substitutional nitrogen impurity (N_O) in an amorphous oxide of In and Zn in the atomic ratio 1:3, at an O site originally bonded to Zn at 1.98 Å, Zn at 2.03 Å, Zn at 2.04 Å, In at 2.06 Å, Fermi level at the conduction band minimum, against ½N2 and ½O2 / HISS (remark: a learned potential made the glass; not checked against measurements, and a related check on crystals missed; one site in one model) / formation energy (charge +1): 5.85 eV / formation energy (charge -1): 4.06 eV
CHCHCHCHCC adsorbed on Mo(110) / rev-vdW-DF2 (remark: this method missed its lab check) / formation energy (against CH4(g) and H2(g)): 4.36 eV
hydrogen interstitial (H_i) in a-InGaZnO4 quenched at a rate of 3 K/ps, mean over sites, Fermi level at the conduction band minimum, against ½H2 / HISS (remark: a learned potential made the glass; not checked against measurements) / formation energy (charge +1): -0.37 eV / formation energy (charge -1, counting only the hydride at -1): 0.82 eV
adsorbed CH3C on the Ru/Si-terminated (110) surface of CsCl-type RuSi / RPBE//rev-vdW-DF2 (remark: the same calculation in rev-vdW-DF2 missed its lab check) / formation energy (against CH4(g) and H2(g)): 2.69 eV
interstitial-type O defect near the boundary of non-crystalline HfO2 on non-crystalline InGaZn4O7, 1.9 Å into the amorphous HfO2 from interface 1, bonded to 2 Hf + 1 O at charge +2, bonded to 4 Hf at charge -2, Fermi level at the VBM of amorphous InGaZn4O7, against O2 molecules / hybrid DFT (HSE06) (remark: one site in one model; not checked against measurements) / formation energy (charge +1): -0.32 eV / formation energy (charge 0): 0.82 eV / formation energy (charge -1): 2.94 eV / formation energy (charge -2): 4.34 eV
SiN(CH3)2 adsorbed on the Si-terminated C54 TiSi2(111) surface / rev-vdW-DF2 (remark: this method missed its lab check) / formation energy (against CH4(g), NH3(g), SiH4(g) and H2(g)): 1.15 eV
Ti(CH3)CpCl2 adsorbed on Al-terminated γ-TiAl(110) / optB88-vdW//rev-vdW-DF2 (remark: the same calculation in rev-vdW-DF2 missed its lab check) / formation energy (against Ti(s), CH4(g), HCl(g) and H2(g)): 1.58 eV
Ni(PF3)3 adsorbed on Al/Ni-terminated NiAl(110) precovered with 4.9 Al(CH3) per nm², 1.64 nm² cell / RPBE//rev-vdW-DF2 (remark: the same calculation in rev-vdW-DF2 missed its lab check on clean surfaces) / formation energy (against Ni(s), HF(g), PH3(g) and H2(g)): -2.82 eV / change in adsorption energy from the clean surface (positive if weaker): 1.23 eV
interstitial O2 in a-In2O3, at a site beside a void where it rests at charge 0 as a triplet O2 molecule, with O bonded to In at 2.62 Å, In at 2.64 Å, and O bonded to no metal, Fermi level at the conduction band minimum, against O2 gas / HSE06 (relaxed in HSE06) (remark: a learned potential made the glass; not checked against measurements, and a related check on crystals missed; without dispersion; one site in one model) / formation energy (charge 0): 1.39 eV / formation energy (charge -1): 0.94 eV / formation energy (charge -2): 0.91 eV
Ir(hfac)(CO) adsorbed on Ir(111), hfac: hexafluoroacetylacetonate / rev-vdW-DF2 (remark: this method missed its lab check) / formation energy (against Ir(s), CH4(g), H2O(g), HF(g) and H2(g)): 10.58 eV
Ru(acac) adsorbed on Ru(10-11), acac: acetylacetonate / rev-vdW-DF2 (remark: this method missed its lab check; close to its periodic image, so may depend on the cell's size) / formation energy (against Ru(s), CH4(g), H2O(g) and H2(g)): 4.08 eV
interface-adjacent H interstitial in the Al2O3/GaN(0001) heterostructure, 2.0 Å into the amorphous Al2O3 from interface 2, the N face, (000-1), of GaN against Al2O3, bonded to 1 O at charge +1, bonded to 2 Al at charge -1, Fermi level at the VBM of GaN, against H2 molecules / HISS (remark: one site in one model; its depth differs with its charge; not checked against measurements) / formation energy (charge -1): 4.00 eV
Rh(CH3C(O)CHC(CH2)O)(C2H4)2 adsorbed on Rh(111) precovered with 15.9 Si per nm², 1.57 nm² cell / RPBE//rev-vdW-DF2 (remark: the same calculation in rev-vdW-DF2 missed its lab check on clean surfaces) / formation energy (against Rh(s), CH4(g), H2O(g) and H2(g)): 12.04 eV
AlH(CH3) adsorbed on Al-terminated θ-CuAl2(001) precovered with 2.2 hfac per nm², 1.83 nm² cell, hfac: hexafluoroacetylacetonate / optB88-vdW//rev-vdW-DF2 (remark: the same calculation in rev-vdW-DF2 missed its lab check on clean surfaces; the layer rearranges into a lower form than its reference; the search may have missed a lower arrangement of the layer) / formation energy (against Al(s) and CH4(g)): -0.48 eV
substitutional chlorine impurity (Cl_O) in an amorphous oxide of In and Ga in the atomic ratio 1:5, at an O site originally bonded to Ga at 1.87 Å, Ga at 1.91 Å, Ga at 1.92 Å, Fermi level at the conduction band minimum, against ½Cl2 and ½O2 / DFT (r2SCAN) (remark: a learned potential made the glass; not checked against measurements; one site in one model) / formation energy (charge +1): 2.01 eV
single water molecule incorporated molecularly or as two hydroxyl groups in amorphous indium gallium zinc oxide (In:Ga:Zn = 5:1:6), mean over sites beside voids, Fermi level at the conduction band minimum, against water vapour / DD-PBE0 (remark: a learned potential made the glass; not checked against measurements, and a related check on crystals missed; without dispersion) / formation energy (charge 0, as two hydroxyls): -0.91 eV / formation energy (charge 0, as a whole molecule): -0.38 eV
CHCHCHC on Al-terminated Al3Ti(110) / rev-vdW-DF2 (remark: this method missed its lab check) / formation energy (against CH4(g) and H2(g)): 4.52 eV
O at an interstitial site in amorphous In-Zn oxide (In:Zn = 2:1 at. ratio), mean over sites, Fermi level at the conduction band minimum, against ½O2 / HSE06 (relaxed in HSE06) (remark: a learned potential made the glass; not checked against measurements, and a related check on crystals missed) / formation energy (charge 0): 0.78 eV / formation energy (charge -1): 0.60 eV / formation energy (charge -2): -0.40 eV
SiIN(C(CH3)(NCH3))(CH3) adsorbed on Si-terminated IrSi(011) (axes b < a < c) / r2SCAN+rVV10//rev-vdW-DF2 (remark: the same calculation in rev-vdW-DF2 missed its lab check) / formation energy (against CH4(g), NH3(g), SiH4(g), HI(g) and H2(g)): 0.20 eV
V_O near the interface of m-HfO2 (001) over amorphous SiO2, 0.2 Å into the monoclinic HfO2 from interface 1, at a site bonded to 2 Hf + 1 Si, Fermi level at the VBM of monoclinic HfO2, against O2 molecules / hybrid DFT (HSE06) (remark: one site in one model; not checked against measurements) / formation energy (charge +1): 2.87 eV / formation energy (charge 0): 5.53 eV / formation energy (charge -1): 10.85 eV / formation energy (charge -2): 16.43 eV
single N-for-O substitution in amorphous-phase Ga2O3, at an O site originally bonded to Ga at 1.83 Å, Ga at 1.91 Å, Ga at 1.92 Å, Fermi level at the conduction band minimum, against ½N2 and ½O2 / DD-PBE0 (remark: a learned potential made the glass; not checked against measurements, and a related check on crystals missed; one site in one model) / formation energy (charge +1): 7.17 eV / formation energy (charge -1): 2.50 eV
SiH3SiHSiH3 adsorbed on Co/Si-terminated CoSi(100) / rev-vdW-DF2 (remark: this method missed its lab check) / formation energy (against SiH4(g) and H2(g)): -3.50 eV
fluorine-on-oxygen substitutional defect in amorphous indium-gallium-zinc oxide (In:Ga:Zn molar ratio of 5:1:3), at an O site originally bonded to Ga at 1.88 Å, In at 2.16 Å, In at 2.18 Å, In at 2.23 Å, Fermi level at the conduction band minimum, against ½F2 and ½O2 / DFT (r2SCAN) (remark: a learned potential made the glass; not checked against measurements; one site in one model; in a larger cell the conduction band may take its electrons; includes a lasting rearrangement of the glass) / formation energy (charge -1): 0.58 eV
BHCl(ads) on Co(0001) / RPBE//rev-vdW-DF2 (remark: the same calculation in rev-vdW-DF2 missed its lab check) / formation energy (against BH3(g), HCl(g) and H2(g)): -1.79 eV